Computed values

r²SCAN predicts that monoclinic Cs2Co3N24 [P2_1/c] has a principal component of the electric field gradient at the cesium site of 4.96 ×10²¹ V/m², a (Vxx − Vyy)/Vzz at the Cs site of 0.20, an absolute value of the nuclear quadrupole coupling constant of cesium of 0.412 MHz and a highest zero-field quadrupole resonance frequency of the Cs nuclei of 0.088 MHz.

r²SCAN+rVV10 predicts that trigonal PuBr2 [P-3m1] has a principal component of the electric field gradient at the bromine site of 3.25 ×10²¹ V/m², a (Vxx − Vyy)/Vzz at the Br site of 0.00, an absolute value of the nuclear quadrupole coupling constant of bromine of 24.2 MHz and a highest zero-field quadrupole resonance frequency of the Br nuclei of 12.1 MHz.

r²SCAN gives monoclinic SnRhSr4 [C2/c] a principal component of the electric field gradient at the rhodium site of -8.42 ×10²¹ V/m², a (Vxx − Vyy)/Vzz at the Rh site of 0.33, a principal component of the electric field gradient at the tin site of 14.4 ×10²¹ V/m² and a (Vxx − Vyy)/Vzz at the Sn site of 0.16.

r²SCAN predicts that orthorhombic ZnMg [Pmma] has a principal component of the electric field gradient at the magnesium site of 0.14 ×10²¹ V/m², a (Vxx − Vyy)/Vzz at the Mg site of 0.12, an absolute value of the nuclear quadrupole coupling constant of magnesium of 0.674 MHz, a highest zero-field quadrupole resonance frequency of the Mg nuclei of 0.202 MHz, a principal component of the electric field gradient at the zinc site of 1.27 ×10²¹ V/m² and a (Vxx − Vyy)/Vzz at the Zn site of 0.42.

r²SCAN predicts that orthorhombic Sn6PdCa2 [Amm2] has a principal component of the electric field gradient at the palladium site of -4.18 ×10²¹ V/m², a (Vxx − Vyy)/Vzz at the Pd site of 0.35, an absolute value of the nuclear quadrupole coupling constant of palladium of 66.6 MHz and a highest zero-field quadrupole resonance frequency of the Pd nuclei of 19.5 MHz.

r²SCAN+U predicts that trigonal MnCoZnF6 [P-31c] has a principal component of the electric field gradient at the fluorine site of -7.49 ×10²¹ V/m² and a (Vxx − Vyy)/Vzz at the F site of 0.42.

r²SCAN predicts that monoclinic ZnPt5 [C2/m] has a principal component of the electric field gradient at the zinc site of -3.17 ×10²¹ V/m², a (Vxx − Vyy)/Vzz at the Zn site of 0.59, an absolute value of the nuclear quadrupole coupling constant of zinc of 9.35 MHz and a highest zero-field quadrupole resonance frequency of the Zn nuclei of 2.65 MHz.

r²SCAN+rVV10 predicts that orthorhombic MgRa2As2 [Ibam] has a principal component of the electric field gradient at the arsenic site of 2.19 ×10²¹ V/m², a (Vxx − Vyy)/Vzz at the As site of 0.88, an absolute value of the nuclear quadrupole coupling constant of arsenic of 16.5 MHz and a highest zero-field quadrupole resonance frequency of the As nuclei of 9.24 MHz.